Calculated properties

Ag1 La2 Pt1 (space group P4/mmm, #123) was studied in PBEsol, where its electronic density of states near the Fermi level (within about 0.2 eV) equals 0.985 states/eV per atom, its average band velocity magnitude at E_F equals 4.196 10⁵ m/s, its G_H equals 12.53 GPa, its Young's modulus E in the Hill approximation equals 35.56 GPa, its second-order elastic constant C11 equals 89.83 GPa and its second-order elastic constant C12 equals 68.60 GPa. P2 Sb2 Ti3 Zr1 (space group P3m1, #156) was studied in r2SCAN, where its electronic density of states near the Fermi level (within about 0.2 eV) equals 0.327 states/eV per atom.